## Cu₂ZnGeTeS₃ [Cm]
r²SCAN results
bulk modulus: 73 GPa

## CuMg₂IrO₆ [P2₁/c]
HSE06 results
calculated band gap: 0.56 eV

## MgPd₄Bi [C2/m]
r²SCAN results
unscreened plasma energy of free electrons: 5.36 eV
least unscreened plasma energy over polarisations: 4.80 eV
lowest plasmon: 12.66 eV
plasmonic quality −ε1/ε2 at 633 nm: 0.49
sunlight absorbed by an opaque piece: 34 %
daylight through a 10 nm film: 30 %

## Y₃Mg₃PtCuAg [P-6]
r²SCAN results
permittivity at 633 nm (ε1): -9.0
permittivity at 633 nm (ε2): 16

## CaAgO2 [C2/m]
r²SCAN results
bulk modulus: 106 GPa

## YScCmSbO₇ [Imma]
r²SCAN results
electrons per atom (filled shells, Y 4d): 1.1
band centre from the valence band top (filled shells, Y 4d): -3.66 eV
electrons per atom (filled shells, Sc 3d): 1.1
band centre from the valence band top (filled shells, Sc 3d): -3.22 eV
electrons per atom (filled shells, Cm 6d): 1.1
band centre from the valence band top (filled shells, Cm 6d): -3.43 eV

## La4PtAsS2 [P2/m]
r2SCAN+rVV10 results
permittivity at 633 nm (ε1): 3.5
permittivity at 633 nm (ε2): 3.7

## WPd₄ [I4/m]
r²SCAN results
elastic constant (C16): -27.8 GPa